Computed values

1. β-gallium oxide, Zr_{Ga}-Oᵢ pair, charge 0, spin 1/2, on the Ga site with 6 O at a mean 2.00 Å, about C1 symmetry, nucleus: Ga with 4 O at 1.83 to 1.89 Å, 2.38 Å from the atom with the most spin: DFT-HSE06 (remark: this charge is never the stable one; the isotropic part lacks core polarization) principal value of A(⁶⁹Ga) closest to zero -40.7 MHz, intermediate-magnitude principal value of the ⁶⁹Ga hyperfine tensor -41.6 MHz, ⁶⁹Ga A-tensor eigenvalue of largest magnitude -44.6 MHz